Computed values

- scandium aluminum nitride (Sc4AlN5) (space group R-3m), -1.5% uniaxial deformation along [11-20]: DFT (PBE) lattice constant a 3.141 Å, lattice constant c 38.41 Å, density 4.245 g/cm³, mean distance to the nearest neighbour 2.192 Å, shortest distance from Al to its first shell of neighbours 2.111 Å, longest distance from Al to its first shell of neighbours 2.169 Å